DFT results

## AgSb2F12 in P-1, +1.6% biaxial strain in the (001) plane
GAM results
remark: doubtful: the average over energy may be far from the value at the Fermi level itself, and can even change the other way
density of states N(E) averaged over approximately EF ± 0.4 eV: 0.257 states/eV per atom

## Ca6Cd2N in Fm-3m
BEEF-vdW results
remark: doubtful
density of states N(E) averaged over approximately EF ± 0.2 eV: 0.812 states/eV per atom